{"formula": "Ca4SbPO", "sg": "I4mm", "case": "holes", "xc": "r2SCAN + SOC", "thermopower S with 1e+18 carriers/cm³ at 300 K [μV K⁻¹]": 423, "thermopower S with 1e+19 carriers/cm³ at 300 K [μV K⁻¹]": 235, "thermopower S with 1e+20 carriers/cm³ at 300 K [μV K⁻¹]": 102, "thermopower S with 1e+21 carriers/cm³ at 300 K [μV K⁻¹]": 40}
{"formula": "hexagonal KLiBeF4", "sg": "P63", "case": "n-type conduction", "xc": "r2SCAN + SOC", "thermopower S with 1e+18 carriers/cm³ at 300 K [μV K⁻¹]": -440, "thermopower S with 1e+19 carriers/cm³ at 300 K [μV K⁻¹]": -246, "thermopower S with 1e+20 carriers/cm³ at 300 K [μV K⁻¹]": -88}
{"formula": "hexagonal HoCuPb", "sg": "P63mc", "case": "p-type carriers", "xc": "HSE06", "thermopower S with 1e+18 carriers/cm³ at 300 K [μV K⁻¹]": -10, "thermopower S with 1e+19 carriers/cm³ at 300 K [μV K⁻¹]": -10, "thermopower S with 1e+20 carriers/cm³ at 300 K [μV K⁻¹]": -10, "thermopower S with 1e+21 carriers/cm³ at 300 K [μV K⁻¹]": 2}
{"formula": "orthorhombic Ba2Ta2O7", "sg": "Imma", "case": "n-type conduction", "xc": "HSE06 + SOC", "thermopower S with 1e+18 carriers/cm³ at 300 K [μV K⁻¹]": -446, "thermopower S with 1e+19 carriers/cm³ at 300 K [μV K⁻¹]": -253, "thermopower S with 1e+20 carriers/cm³ at 300 K [μV K⁻¹]": -98, "thermopower S with 1e+21 carriers/cm³ at 300 K [μV K⁻¹]": -45}
{"formula": "rhombohedral Sr6CaZr(BO3)6", "sg": "R-3", "case": "p-type carriers", "xc": "HSE06 + SOC", "remark": "The holes are so heavy that they may hop rather than move in bands, which the calculation assumes", "thermopower S with 1e+18 carriers/cm³ at 300 K [μV K⁻¹]": 766, "thermopower S with 1e+19 carriers/cm³ at 300 K [μV K⁻¹]": 568, "thermopower S with 1e+20 carriers/cm³ at 300 K [μV K⁻¹]": 368, "thermopower S with 1e+21 carriers/cm³ at 300 K [μV K⁻¹]": 164}
{"formula": "orthorhombic RbF·H2O", "sg": "Pnma", "case": "n-type conduction", "xc": "r2SCAN + SOC", "thermopower S with 1e+18 carriers/cm³ at 300 K [μV K⁻¹]": -406, "thermopower S with 1e+19 carriers/cm³ at 300 K [μV K⁻¹]": -215, "thermopower S with 1e+20 carriers/cm³ at 300 K [μV K⁻¹]": -69}
{"formula": "hexagonal La2O2S", "case": "p-type carriers", "xc": "HSE06 + SOC", "thermopower S with 1e+18 carriers/cm³ at 300 K [μV K⁻¹]": 573, "thermopower S with 1e+19 carriers/cm³ at 300 K [μV K⁻¹]": 377, "thermopower S with 1e+20 carriers/cm³ at 300 K [μV K⁻¹]": 198, "thermopower S with 1e+21 carriers/cm³ at 300 K [μV K⁻¹]": 78}
{"formula": "LiNb3O8", "sg": "C2/c", "case": "electrons", "xc": "HSE06 + SOC", "thermopower S with 1e+18 carriers/cm³ at 300 K [μV K⁻¹]": -613, "thermopower S with 1e+19 carriers/cm³ at 300 K [μV K⁻¹]": -415, "thermopower S with 1e+20 carriers/cm³ at 300 K [μV K⁻¹]": -223, "thermopower S with 1e+21 carriers/cm³ at 300 K [μV K⁻¹]": -67}